{"compound": "gas-phase ion-pair formation e⁻ + BMe2(PH3) → BMe(PH3)⁺ (rearranged) + CH3⁻ + e⁻", "method": "ωB97M-V//ωB97X-D3(BJ)", "remark": "not checked against measurements; a structure keeps a stray imaginary mode", "thermodynamic threshold (T = 0 K) [eV]": 9.58}
{"compound": "surface-bound HBr on silicon-terminated tetragonal MoSi2(112)", "method": "rev-vdW-DF2", "remark": "this method missed its lab check on binding energies", "adsorption free energy in the harmonic approximation at 200 °C and 10 Pa [eV]": 0.70, "adsorption free energy in the harmonic approximation at 300 °C and 10 Pa [eV]": 0.90, "adsorption free energy in the harmonic approximation at 400 °C and 10 Pa [eV]": 1.11}
{"compound": "clean (110) surface of molybdenum", "system": "surface Mo atom (bonded to 10 Mo, and to In of the adsorbate; level with the adsorbate-free surface's top heavy atom; one of 3 alike) beside intact adsorbed InMe3, coverage 0.89 × 10¹⁴ cm⁻²", "method": "PBEsol ΔSCF on r²SCAN+rVV10 geometries", "remark": "its lab check passed, but had no case like this; partly dissociated, with a bond stretched by over 18%; at best metastable, as a reacted form is lower", "Fermi-referenced Mo 3d5/2 XPS binding energy calibrated to a single measured peak [eV]": 227.66, "molybdenum 3d5/2 core-electron binding energy shift (ΔCEBE) from the same level in the substrate [eV]": -0.24}
{"compound": "CO on Al/Sc-terminated Al3Sc(111)", "method": "detailed balance with unit sticking on rev-vdW-DF2", "remark": "this method missed its lab check on binding energies; some starts fell apart, so it may be short-lived", "log10 k_des(200 °C) in s⁻¹": 3.5, "log10 k_des(300 °C) in s⁻¹": 5.5, "log10 k_des(400 °C) in s⁻¹": 6.9}
{"compound": "amorphous Ga2O3", "system": "O atom (bonded to 3 Ga; 2.65 Å from the defect) at an O vacancy holding one H (charge -1; as H on metal; the missing O was bonded to 3 Ga; nearest metals Ga at 1.7 Å, Ga at 1.9 Å, Ga at 2.2 Å, Ga at 2.7 Å and Ga at 3.2 Å)", "method": "LAK on r²SCAN geometries", "remark": "such values missed their lab check; a learned potential made the glass; metals trap two of the electrons, and in HSE06 such forms are almost never as stable as charge +1", "¹⁷O QCC (C_Q) [MHz]": 4.98}
{"compound": "amorphous indium-gallium oxide (3:1 In:Ga)", "system": "O atom (bonded to 2 In and 2 Ga; to 2 In and 1 Ga without the defect; 3.19 Å from the defect) at an O vacancy (charge 0; the missing O was bonded to 2 In and 1 Ga; nearest metals Ga at 1.6 Å, In at 2.0 Å, In at 2.6 Å, In at 2.9 Å and In at 3.7 Å)", "method": "r2SCAN meta-GGA", "remark": "not checked against measurements; a learned potential made the glass; with the core hole its sign may differ", "initial-state O 1s core-level binding energy shift relative to the O average in the defect-free film [eV]": 0.28, "defect-induced initial-state shift in the O 1s binding energy of the same atom [eV]": 0.04}
{"compound": "Si", "space_group": "Fd-3m, No. 227", "system": "uniaxial strain ⊥ (100), zero transverse strain", "method": "r2SCAN meta-GGA", "interatomic distance for the most elongated Si–Si neighbor pair under 0% tensile strain [Å]": 2.356, "interatomic distance for the most elongated Si–Si neighbor pair under 1.2% tensile strain [Å]": 2.365, "interatomic distance for the most elongated Si–Si neighbor pair under 3% tensile strain [Å]": 2.379, "interatomic distance for the most elongated Si–Si neighbor pair under 6% tensile strain [Å]": 2.404, "interatomic distance for the most elongated Si–Si neighbor pair under 9% tensile strain [Å]": 2.428, "interatomic distance for the most elongated Si–Si neighbor pair under 12% tensile strain [Å]": 2.453}
{"compound": "Zr(N(CH3)2)4 adsorbed on Si-terminated ZrSi2(021) (axes c < a < b)", "method": "optB88-vdW//rev-vdW-DF2", "remark": "the same calculation in rev-vdW-DF2 missed its lab check on binding energies", "adsorption free energy in the harmonic approximation at 200 °C and 10 Pa [eV]": -0.37, "adsorption free energy in the harmonic approximation at 300 °C and 10 Pa [eV]": 0.02, "adsorption free energy in the harmonic approximation at 400 °C and 10 Pa [eV]": 0.41}
{"compound": "gaseous MoCpF", "system": "name: (cyclopentadienyl)fluoromolybdenum", "method": "ωB97M-V without VV10//ωB97X-D3(BJ)", "total dipole moment [D]": 2.76}
{"compound": "substitutional fluorine impurity (F_O) in amorphous InGaZnO4", "system": "O site, original bond lengths 1.83 Å (Ga) and 2.11, 2.18, 2.27 Å (In), Fermi energy at the CBM, relative to ½F2 and ½O2", "method": "r2SCAN meta-GGA", "remark": "a learned potential made the glass; not checked against measurements; one site in one model; in a larger cell the conduction band may take its electrons; includes a lasting rearrangement of the glass", "formation energy in charge state -1 [eV]": 1.13}
{"compound": "interstitially incorporated H2 molecule in amorphous indium-gallium oxide (In:Ga molar ratio of 1:2)", "system": "mean of sites neighboring voids, ε_F at the CBM, chemical potential set by H2 gas", "method": "HSE06 (relaxed in HSE06)", "remark": "a learned potential made the glass; not checked against measurements", "formation energy of intact H2 in charge state 0 [eV]": 0.35}
{"compound": "amorphous InGaZnO_x (In/Ga/Zn molar ratio 2/1/2)", "system": "In atom (with a share of the trapped electrons; neighbours O at 2.11, 2.18, 2.34 and 2.39 Å; nearest metal Ga at 2.70 Å; 2.01 Å from the defect) at an O vacancy (charge 0; the missing O was bonded to 3 In and 1 Ga; nearest metals Ga at 1.8 Å, In at 2.0 Å, In at 2.4 Å, In at 2.5 Å and Ga at 3.5 Å)", "method": "r2SCAN meta-GGA", "remark": "not checked against measurements; a learned potential made the glass; with the core hole its sign may differ", "initial-state In 1s core-level binding energy shift relative to the In average in the defect-free film [eV]": 0.38, "defect-induced initial-state shift in the In 1s binding energy of the same atom [eV]": 0.03}
{"compound": "amorphous In-Ga-Zn oxide (In:Ga:Zn = 1:3:2)", "system": "O atom (bonded to 2 Ga and 1 Zn; 3.69 Å from the defect) at an O vacancy (charge 0; the missing O was bonded to 1 In, 1 Ga and 1 Zn; nearest metals Zn at 1.7 Å, In at 2.0 Å, Ga at 2.6 Å, Zn at 3.2 Å and Ga at 3.6 Å)", "method": "HSE06 on r²SCAN geometries", "remark": "such values missed their lab check; a learned potential made the glass", "¹⁷O QCC (C_Q) [MHz]": 5.61}
{"compound": "aqueous conversion of [In(NO3)(OH)(H2O)4]⁺ (octahedral, singlet, ligand bound by 1 O) to [In(NO3)(OH)(H2O)3]⁺ (octahedral, singlet, ligand bound by 2 O)", "system": "balanced by liquid water; ligand, in any protonation state: nitrate", "method": "LC-ωPBE-D3(BJ)/SMD//B3LYP-D4 with no outer waters", "remark": "not checked against measurements", "ΔG° at 25 °C [kJ/mol]": 4.1}
{"compound": "substitutional H at a top-layer Si site of the Si-terminated tetragonal WSi2(112) surface", "system": "H sits at the side of the vacancy, whose formation is included", "method": "BEEF-vdW on rescaled rev-vdW-DF2 geometries", "remark": "the same calculation in rev-vdW-DF2 missed its lab check on pure metals", "substitution energy (H taken from gaseous ½ H2, Si returned to solid Si) [eV]": 0.49, "segregation energy ΔE_seg referenced to a like site 4.4 Å beneath the surface (negative values favour this site) [eV]": -1.96}
{"compound": "vacuum-separated Hf0.5Zr0.5O2 (010) slab containing 6 cation layers and constructed from the monoclinic structure (space group P21/c)", "system": "Hf/Zr alternating plane by plane, after adsorption of 2 NH3 per side per 27 Å² cell", "method": "r²SCAN+rVV10", "remark": "the same calculation in HSE06 missed its lab check; sensitive to the arrangement of H; the k-mesh can miss a band edge", "ionisation potential from the bulk valence band maximum at the higher-vacuum-level face [eV]": 4.80, "ionization energy from the bulk VBM at the surface with the lower vacuum level [eV]": 4.72}